Relaxed structures from a DFT study of gaseous Ni(CO)2(NCMe); name: (acetonitrile)dicarbonylnickel

They can include metastable forms and fragments. An ion may have rearranged or come apart. Learned potentials proposed many of the starting structures.

The neutral form of Ni(CO)2(NCMe) (4 C, 3 H, 1 N, 1 Ni and 2 O atoms, singlet), relaxed in ωB97X-D3(BJ):
11
pbc="F F F"
Ni 0.048 0.359 1.076
C 0.175 0.486 2.893
O 0.242 0.597 4.018
C -0.269 1.911 0.281
O -0.466 2.909 -0.228
C -0.018 -0.949 -1.817
C 0.131 -0.955 -0.346
N 0.328 -1.544 0.674
H 0.707 -0.262 -2.256
H 0.139 -1.952 -2.215
H -1.017 -0.601 -2.08

The cation of Ni(CO)2(NCMe) (4 C, 3 H, 1 N, 1 Ni and 2 O atoms, charge +1, doublet), relaxed in ωB97X-D3(BJ):
11
pbc="F F F"
Ni 0.273 1.107 1.243
C -0.136 2.105 2.827
O -0.361 2.696 3.75
C 2.043 1.765 0.791
O 3.064 2.14 0.524
C -0.957 -1.972 -1.857
C -0.538 -0.985 -0.876
N -0.208 -0.207 -0.104
H -1.075 -2.94 -1.365
H -1.907 -1.663 -2.295
H -0.198 -2.046 -2.637

The anion of Ni(CO)2(NCMe) (4 C, 3 H, 1 N, 1 Ni and 2 O atoms, charge -1, doublet), relaxed in ωB97X-D3(BJ):
11
pbc="F F F"
Ni 0.513 0.061 1.066
C 0.61 -0.29 2.809
O 0.739 -0.466 3.948
C 0.596 1.764 0.633
O 0.477 2.892 0.365
C -0.73 -0.447 -1.827
C -0.039 -0.79 -0.555
N 0.558 -1.687 -0.015
H -0.668 -1.27 -2.548
H -1.778 -0.219 -1.621
H -0.278 0.451 -2.254

The anion of Ni(CO)(NCMe) (3 C, 3 H, 1 N, 1 Ni and 1 O atoms, charge -1, doublet), relaxed in ωB97X-D3(BJ):
9
pbc="F F F"
Ni 0.574 -1.429 -0.276
C 1.989 -1.975 -1.068
O 2.972 -2.288 -1.623
C -0.912 1.424 0.472
C -0.566 -0.029 0.325
N -1.093 -1.084 0.663
H -0.98 1.889 -0.515
H -1.865 1.554 1.002
H -0.119 1.939 1.02
